Computed values

B diffusion along the Σ7 (21-30)[0001] symmetric tilt grain boundary in hcp Ru by DFT-r2SCAN (remark: this method missed its lab check) -> relative stability of substitutional B (energy above the lowest-energy B state there) 0.69 eV, energy of the B interstitial relative to the lowest-energy B configuration there 0.00 eV
B diffusion along the Σ7 (321)[-111] symmetric tilt grain boundary in bcc Mo by DFT-r2SCAN (remark: this method missed its lab check) -> relative stability of substitutional B (energy above the lowest-energy B state there) 1.13 eV, energy of the B interstitial relative to the lowest-energy B configuration there 0.00 eV